Simulation summary

PtFe₂ (space group P3̄m1), at 5 GPa by PBEsol => relative volume change -2.230 %
RhCu7 (space group P-6m2), at 10 GPa by r²SCAN => relative volume change -5.806 %
Zr₃HfSe₆Te₂ (space group P3m1), at 4.5 GPa by r2SCAN+D3(BJ) => relative volume change -9.809 %
GdAgSe2 (space group I41md), at 1.5 GPa by PBEsol => relative volume change -4.413 %
Rh8Co (space group I4/mmm), at 8 GPa by PBEsol (remark: doubtful: the cells may be in different spin or electronic states, so their differences needn't come from the stated change) => relative volume change -2.196 %
Ruddlesden-Popper Sr2SnO4 (space group I4/mmm), at 3 GPa by HSE06 => relative volume change -2.260 %
Sn₄Ru₆Pd (space group P3m1), at 9 GPa by PBEsol => relative volume change -4.119 %
Pd₃Co₅ (space group R3m), at 10 GPa by r²SCAN => relative volume change -4.645 %
NS₂ (space group P4₂nm), at 2 GPa by r2SCAN+D3(BJ) => relative volume change -9.586 %
Al₂In₃BP₆ (space group P3m1), at 3 GPa by r²SCAN => relative volume change -3.409 %
Re2GaC (space group P63/mmc), at 10 GPa by r²SCAN => relative volume change -3.263 %
PdCo₂GeSi₂ (space group P4/mmm), at 6 GPa by r²SCAN => relative volume change -3.082 %
AuAg₃La₄ (space group P4/mmm), at 2 GPa by r²SCAN => relative volume change -3.143 %
Pt2Ni3Pb4 (space group P3m1), at 3 GPa by r²SCAN => relative volume change -2.458 %
Sc₃C₂ (space group R3̄m), at 5 GPa by r²SCAN => relative volume change -6.066 %
Fe2Ni9As (space group P4/mmm), at 2.5 GPa by PBEsol => relative volume change -1.125 %
TlAuPd₂ (space group P4₂/mmc), at 2 GPa by r²SCAN => relative volume change -1.405 %
Sn₂InAuNi₈ (space group P3m1), at 16 GPa by r²SCAN => relative volume change -7.813 %
Al₃Ga₅Te₃Se₅ (space group P3m1), at 1 GPa by HSE06+D3 => relative volume change -4.611 %
Sn₆Cu₄AuCo (space group P3̄m1), at 20 GPa by r²SCAN => relative volume change -13.31 %
Na2La2SbCl5 (space group I4/mmm), at 1 GPa by r2SCAN+D3(BJ) => relative volume change -4.229 %
InCu₂AuCo₂ (space group P3m1), at 8 GPa by PBEsol => relative volume change -4.318 %
IrLa₂O₅ (space group I4/m), at 7.5 GPa by r²SCAN => relative volume change -4.787 %
Pt2Al3 (space group P63/mmc), at 3 GPa by r²SCAN => relative volume change -1.986 %